| formula | symmetry | theory | magnetic anisotropy constant [MJ/m³] | magnetic anisotropy energy [meV per magnetic atom] |
|---|---|---|---|---|
| BaNiRuAs2 | I-4m2 | r2SCAN + spin-orbit coupling | -0.21 | -0.066 |